Simulation summary

[r2SCAN] ZrTaC2(0 1 0) surface (space group C2/m), thickness t = 8.0 Å: electronic DOS in a window of about ±0.2 eV centered on the Fermi energy = 0.334 states/eV per atom
[mBEEF] K4H3F (space group I4/mmm), neutral potassium vacancy (next to 2 F and 4 H), periodic cell with 32 atoms: theoretical maximum bandgap in the neighbourhood of the Fermi energy = 4.492 eV, theoretical occupied-unoccupied gap = 0.000 eV
[r²SCAN+D3(BJ)] ordered PtSe1.5S0.5 (space group P-3m1): volume per atom = 20 Å^3/atom
[r2SCAN] Mn2Rh4AlSi (space group P4/mmm): electronic DOS in a window of about ±0.4 eV centered on the Fermi energy = 0.218 states/eV per atom, spin polarization near EF = 62.84 %, largest on-site spin moment = 3.851 μB
[HSE12s] LiCaBi (space group Pnma), (100) surface, 3.8 Å film: theoretical VBM–CBM gap = 1.3 eV
[PET-MAD-S 1.6 (machine-learned potential)] BaZn3Al4 (space group P4/mmm), gallium substituting for aluminum, 1 of 16 replaced: substitutional energy = -0.1 eV
[SG4] TaAl2 (space group Pnma), zirconium substituting for tantalum, 1 of 8 replaced: substitutional energy = -0.7 eV
[PET-OMat-S (machine-learned potential)] CaCu2In (space group Pmma) (remark: without LO-TO splitting): ω_max(Γ) = 218 cm⁻¹
[r²SCAN+rVV10] SrGe2P2 (space group R-3m), sulfur substituting for phosphorus, 1 of 14 replaced: electronic DOS in a window of about ±0.4 eV centered on the Fermi energy = 0.190 states/eV per atom
[r2SCAN] Y3C, (11-20) film, about 7 Å thick, with La for the outermost Y: theoretical VBM–CBM gap = 0.0 eV
[PBEsol] Fe5Ni6Si (space group C2/m), neutral iron vacancy (next to 3 Fe, 8 Ni and 1 Si), periodic cell with 24 atoms: average outward displacement of the defect's nearest neighbors = -0.021 Å, greatest distance moved by any host atom = 0.086 Å
[PBEsol+SOC] Y2NCl3 (space group Pbcn), O substituting for Cl (3-fold site), 1 in 12: net spin magnetization integrated over the cell = 0.999 μB, largest on-site spin moment = 0.493 μB, maximum absolute m_orb over all atomic sites = 0.001 μB